DFT results

otherwise hydrogen-terminated Si(110) surface, band of the bend of SiH bonded to three Si (mixed with the bend of SiH bonded to Ge and two Si; 4 modes per cell) at the reacting site after the step Cl* + H* → HCl(g) (at two bonded surface atoms (Si-Cl and Ge-H)), cell area 1.3 nm² | PBEsol (remark: not checked against measurements; the product may have lower forms) | infrared intensity per cell for polarization perpendicular to the surface: 2.5 km/mol
diamond-cubic Ge (Fd-3m), S on Ge's site, charge +1, 1 unpaired electron, no free-carrier scattering, 1e20 defects/cm³ | HSE06 (partly with r2SCAN force constants) + T-matrix and Boltzmann transport (remark: the same calculation in r2SCAN missed its lab check on dopants that give free carriers; leaves out scattering by the defect's spin or reorientation; from a small supercell, whose images affect the defect strongly) | ⟨τph-def⁻¹⟩ at 0.5 THz (mass difference only): 0.0032 ns⁻¹ | ⟨τph-def⁻¹⟩ at 1 THz (mass difference only): 0.054 ns⁻¹ | ⟨τph-def⁻¹⟩ at 1.5 THz (mass difference only): 0.32 ns⁻¹ | ⟨τph-def⁻¹⟩ at 2 THz (mass difference only): 2.1 ns⁻¹ | ⟨τph-def⁻¹⟩ at 3 THz (mass difference only): 13 ns⁻¹ | ⟨τph-def⁻¹⟩ at 4 THz (mass difference only): 17 ns⁻¹
thermal ALD of Cu on Cu(111) from Cu(dmap)2, then HCHO, doses: 10 Pa for 2 s then 100 Pa for 10 s, with 5 s purges, dmap: 1-dimethylamino-2-propoxide | a mean-field microkinetic model on RPBE//rev-vdW-DF2 (worse than guessing on published processes) (remark: this model missed its lab check; the precursor already loosens a ligand as it lands; the model has no sink for the precursor's carbon, so any that stays limits growth; no growth of Cu; that may be false, as this functional puts deposition too far uphill) | net Cu atom uptake per ALD cycle at 100 °C: 0.00 atoms/nm² | net Cu atom uptake per ALD cycle at 200 °C: 0.00 atoms/nm² | net Cu atom uptake per ALD cycle at 300 °C: 0.00 atoms/nm² | net Cu atom uptake per ALD cycle at 400 °C: 0.00 atoms/nm²
wurtzite-type AlN with scandium substituted on 33.3% of the cation sites, (0001) growth plane, +2% biaxial strain, disorder represented by a single quasi-random Al32Sc16N48 supercell | PBEsol (remark: the same calculation in r2SCAN+rVV10 missed its lab check) | thickness-extensional coupling factor squared, k_t²: 39.6 %
hydroxylated α-cristobalite SiO2(101) (single silanols, 4.9 OH/nm²), band of the bend of OH bonded to Hf and Si (the lower in wavenumber of 2 such; one mode per cell) at the reacting site before the step Hf-O-H* + HfCl4 → Hf-O-HfCl3* + HCl (earlier: HfCl4 binds at O-H and loses Cl as HCl, then H2O replaces the grafted group's Cl with OH, releasing HCl (three times)), cell area 1.6 nm² | rev-vdW-DF2 (remark: such values missed their lab check in r2SCAN+rVV10; less sure, as it couples to atoms that were held) | harmonic frequency ω: 498 cm-1
thermal ALD of Al3Ta on Al-terminated Al3Ta(110) from Ta(CH3)3Cl2, then AlI3, then H2, doses: 10 Pa for 2 s then 100 Pa for 10 s then 100 Pa for 10 s, with 5 s purges | a mean-field microkinetic model on r2SCAN+rVV10//rev-vdW-DF2 (worse than guessing on published processes) (remark: this model missed its lab check; growth from the precursor alone may be false; the model has no sink for the precursor's carbon, so any that stays limits growth; saturation is unsure, as dense layers rebuild the surface; self-limited growth, off the film's composition, with solid TaC favoured; not yet steady) | net Al atom uptake per ALD cycle at 300 °C: 0.00 atoms/nm² | net Ta atom uptake per ALD cycle at 300 °C: 0.35 atoms/nm²
amorphous ternary oxide containing indium and gallium in a mole ratio of 1 to 1, O atom (bonded to 3 In; 3.26 Å from the defect) at interstitial H (charge -1; as a hydroxyl; nearest metals In at 2.7 Å, In at 2.7 Å, Ga at 2.9 Å, In at 3.0 Å and In at 3.0 Å) | LAK on r2SCAN geometries (remark: such values missed their lab check; a learned potential made the glass; metals trap two of the electrons, and in HSE06 such forms are almost never as stable as charge +1) | ¹⁷O quadrupolar coupling constant C_Q: 4.29 MHz
a-HfO2 slab with 6.7 surface OH per nm², reaction C6H6N* + H* → aniline at a full inhibitor layer of aniline (bound by aniline + OH* → C6H6N* + H2O; 4.2 per nm²), 1.19 nm² supercell | r2SCAN+rVV10 (remark: an unconfirmed saddle; one patch of a glass that a learned potential made) | net Bader charge of the reacting O atom at the TS: -1.33 e | net Bader charge of the reacting Hf atom at the TS: 2.69 e | net Bader charge of the reacting H atom at the TS: 0.60 e | net Bader charge of the reacting N atom at the TS: -1.33 e
gaseous Ti(C5Me5)(OMe)3, name: trimethoxo(pentamethylcyclopentadienyl)titanium | ωB97M-V//ωB97X-D3(BJ) | E(cation, optimized) − E(cation, neutral geometry): -0.62 eV
low-density a-InGaZnO4 (ρ = 5.24 g/cm³), O atom (bonded to 2 In and 1 Ga at 1.89 to 2.40 Å), melt-quench model no. 1, without defects | HSE06 on r2SCAN geometries (remark: such values missed their lab check; a learned potential made the glass) | ¹⁷O quadrupolar coupling constant C_Q: -3.00 MHz
interstitial fluorine in amorphous indium zinc oxide (In:Zn = 5:1), fluoride site at q = -1, F–In bond lengths 2.14 and 2.21 Å, Fermi level at the CBM, referenced to ½F2 | HISS (remark: a learned potential made the glass; not checked against measurements; one site in one model) | charged-state formation energy (q = -1): -3.55 eV
4H-carborundum (P6_3mc), Cl_C defect, 4H host, defect of charge +3 at the C site having 4 Si atoms 1.89 Å away | r2SCAN | mean QTAIM charge q(Si) of 3 atoms 2.3 Å from the centre of the defect: 2.70 e | Bader charge on a single Si atom at 2.4 Å from the defect centre: 2.71 e | mean QTAIM charge q(C) of 9 atoms 3.1 Å from the centre of the defect: -2.73 e | mean QTAIM charge q(C) of 3 atoms 3.2 Å from the centre of the defect: -2.72 e | Bader charge on a single Si atom at 3.2 Å from the defect centre: 2.74 e